According to r²SCAN, PdRaF6 (space group No. 166) has an electron density of states mass of 10 m_e, an effective density of conduction states at 300 K of 8.1e+20 per cm³, a distance to the next conduction band of 0.00 eV, a hole mass of 6.9 m_e, a hole density of states mass of 13 m_e and an effective density of valence states at 300 K of 1.2e+21 per cm³. According to r²SCAN, SnAg6 (space group No. 166) has a unscreened plasma energy of free electrons of 7.21 eV, a least unscreened plasma energy over polarisations of 7.04 eV, a plasmonic quality −ε1/ε2 at 633 nm of 1.0, a sunlight absorbed by an opaque piece of 25 %, a daylight through a 10 nm film of 33 % and a width of hyperbolic range of 0.00 eV. According to r²SCAN, Al5CuFeLa (space group No. 44) has a volume of 17.5 Å³/atom. According to r²SCAN, Zr5Mn4Fe (space group P4/mmm) has an interband ε2 (3 eV) of 13 and an interband ε2 (5 eV) of 8.9. According to r²SCAN, Pd2FeLa6 (space group No. 14) has a states at the Fermi level of 0.98 per eV per atom. At the r²SCAN level, Ge2ON2 (space group No. 9) shows an electrons per atom (filled shells, Ge 4s) of 0.8, a band centre from the valence band top (filled shells, Ge 4s) of -9.37 eV, an electrons per atom (filled shells, Ge 4p) of 1.1, a band centre from the valence band top (filled shells, Ge 4p) of -4.28 eV, an electrons per atom (filled shells, O 2p) of 5.0 and a band centre from the valence band top (filled shells, O 2p) of -2.76 eV. At the r²SCAN level, VPd9Ga2 (space group P4/mmm) shows an electrons per atom (filled shells, Ga 4p) of 1.9 and a band centre from the Fermi level (filled shells, Ga 4p) of -3.86 eV. According to r²SCAN, Ag7Pd5 (space group No. 12) has a unscreened plasma energy of free electrons of 5.86 eV, a least unscreened plasma energy over polarisations of 5.51 eV, a plasmonic quality −ε1/ε2 at 633 nm of 0.40, a sunlight absorbed by an opaque piece of 35 %, a daylight through a 10 nm film of 30 % and a width of hyperbolic range of 0.00 eV. At the r²SCAN level, NiCo3Hf4 (space group No. 166) shows a states at the Fermi level per eV per atom of its element (Hf 5d) of 0.64, a states at the Fermi level per eV per atom of its element (Co 3d) of 0.28 and a states at the Fermi level per eV per atom of its element (Ni 3d) of 0.55. At the r²SCAN level, Ga2InPtLa (space group No. 129) shows a resistivity times mean free path along worst axis of 46.2 ×10⁻¹⁶ Ω m². At the r²SCAN level, rock-salt chromium nitride (space group No. 225) shows a bulk over shear modulus of 1.38, a longitudinal sound speed of 9.23 km/s, a transverse sound speed of 5.60 km/s, a mean sound speed of 6.19 km/s, a Debye temperature of 890 K and a minimum lattice thermal conductivity of 2.7 W/(m K). At the r²SCAN+rVV10 level, C9H21O4P (space group No. 173) shows a field gradient Vzz (P) of 2.60 ×10²¹ V/m² and a field gradient's asymmetry (P) of 0.00.